DFT results

Task: estimate the transition-state theory with Eckart tunneling on PBE0-D3(BJ)//ωB97X-D3(BJ) result for the vapor-phase abstraction reaction of Ti(CH3)Cl3 with hydrogen atoms producing Ti(CH3)Cl2 and HCl (remark: not checked against measurements; a far lower saddle may exist).
Answer: log10(k∞/cm³ molecule⁻¹ s⁻¹) at 100 °C -11.2, log10(k∞/cm³ molecule⁻¹ s⁻¹) at 200 °C -10.9, log10(k∞/cm³ molecule⁻¹ s⁻¹) at 300 °C -10.8 and log10(k∞/cm³ molecule⁻¹ s⁻¹) at 400 °C -10.7